| crystal | space group | case | method | remark | result |
|---|---|---|---|---|---|
| Rb2TaF2Br4 | C2/m | - | HSE06 | - | density of states N(E) averaged over approximately E_F ± 0.2 eV 0.452 states/eV per atom |
| CoPd | - | (0001) film, about 8 Å thick ({111} on the underlying cubic axes), with Ru for the outermost Pd | PBEsol | - | density of states N(E) averaged over approximately E_F ± 0.2 eV 1.723 states/eV per atom; spin polarisation near the Fermi level -6.72 %; highest spin moment of any atom 1.632 μ_B |
| CrPd8(100) surface | I4/mmm | 12.3 Å film | PBEsol | not the ground state | density of states N(E) averaged over approximately E_F ± 0.2 eV 1.734 states/eV per atom; spin polarisation near the Fermi level 35.63 %; highest spin moment of any atom 2.752 μ_B |
| U2PN2(10-11) surface | P-3m1 | 8.7 Å film | LDA | doubtful: the average over energy may be far from the value at the Fermi level itself, and can even change the other way | density of states N(E) averaged over approximately E_F ± 0.2 eV 1.888 states/eV per atom |
| Rh2NiGe(110) surface | Fm-3m | 8.3 Å film | vdW-DF-C09 | - | density of states N(E) averaged over approximately E_F ± 0.2 eV 1.216 states/eV per atom; spin polarisation near the Fermi level -44.89 %; highest spin moment of any atom 0.662 μ_B |
| Ir5Pt | P4/mmm | (110) surface, 3.8 Å film | r²SCAN | doubtful | density of states N(E) averaged over approximately E_F ± 0.2 eV 1.748 states/eV per atom |
| Ca2Ir2InSn3(010) surface | Cm | 8.7 Å film | r²SCAN | - | density of states N(E) averaged over approximately E_F ± 0.2 eV 0.517 states/eV per atom |
| Sr4Ca3Zn2 | C2/m | - | PBEsol | - | density of states N(E) averaged over approximately E_F ± 0.2 eV 1.257 states/eV per atom; G_Hill 4.56 GPa; E_Hill 12.56 GPa; Poisson's ratio ν_H in the Hill approximation 0.378; longitudinal sound speed in the polycrystalline material 2.876 km s⁻¹; transverse sound velocity v_t of the polycrystalline aggregate 1.272 km s⁻¹ |
| RhCu(101) surface | I41/amd | 9.9 Å film | rVV10 | - | density of states N(E) averaged over approximately E_F ± 0.2 eV 1.427 states/eV per atom |
| Au3InGaSb(001) surface | P21/m | 8.1 Å film | rev-vdW-DF2 | - | density of states N(E) averaged over approximately E_F ± 0.2 eV 0.355 states/eV per atom |
| Ba4SnP(101) surface | P4/mmm | 4.6 Å film | r²SCAN | - | density of states N(E) averaged over approximately E_F ± 0.2 eV 1.041 states/eV per atom |
| Y5HfN6 | C2/m | (010) surface, 5.1 Å film | r2SCAN+D3(BJ)-ATM | - | density of states N(E) averaged over approximately E_F ± 0.2 eV 0.239 states/eV per atom |
| RhPt3In | - | thin (001)-oriented layer, about 8 Å thick ({110} on the underlying tetragonal axes), with Cd for the outermost In | rev-vdW-DF2 | - | density of states N(E) averaged over approximately E_F ± 0.2 eV 1.147 states/eV per atom |
| Ba8Sr6Ir(11-20) surface | R-3 | 11.4 Å film | mBEEF | - | density of states N(E) averaged over approximately E_F ± 0.2 eV 1.210 states/eV per atom |
| Ba7GaBi2O2(100) surface | I4/mmm | 7.9 Å film | PBEsol | - | density of states N(E) averaged over approximately E_F ± 0.2 eV 0.769 states/eV per atom |
| BaIrO3 | P63mc | (10-10) surface, 9.9 Å film | r2SCAN+D3(BJ) | - | density of states N(E) averaged over approximately E_F ± 0.2 eV 0.425 states/eV per atom |
| AgSn4Sb5(110) surface | I4/mmm | 12.0 Å film | r2SCAN+SOC | doubtful | density of states N(E) averaged over approximately E_F ± 0.2 eV 0.423 states/eV per atom |
| Pt2CuZn(11-20) surface | R-3m | 5.5 Å film | optB88-vdW | - | density of states N(E) averaged over approximately E_F ± 0.2 eV 0.598 states/eV per atom |
| Ca2LaGa6 | P6/mmm | (10-10) surface, 6.4 Å film | WC | - | density of states N(E) averaged over approximately E_F ± 0.2 eV 0.893 states/eV per atom |
| Pt5P2(001) surface | C2/c | 11.0 Å film | TM | - | density of states N(E) averaged over approximately E_F ± 0.2 eV 0.479 states/eV per atom |
| MoRuAl(110) surface | I4mm | 10.4 Å film | HSE06 | - | density of states N(E) averaged over approximately E_F ± 0.2 eV 0.419 states/eV per atom |
| Co4Pt5Ni | P4/mmm | (110) surface, 7.5 Å film | PBEsol | - | density of states N(E) averaged over approximately E_F ± 0.2 eV 1.418 states/eV per atom; spin polarisation near the Fermi level -56.54 %; highest spin moment of any atom 2.029 μ_B |
| MgScNi | P4/mmm | - | vdW-DF2 | - | density of states N(E) averaged over approximately E_F ± 0.2 eV 0.746 states/eV per atom |
| Ta2Mn3Si(10-10) surface | P63/mmc | 12.5 Å film | HSE06 | - | density of states N(E) averaged over approximately E_F ± 0.2 eV 0.400 states/eV per atom; highest spin moment of any atom 4.000 μ_B |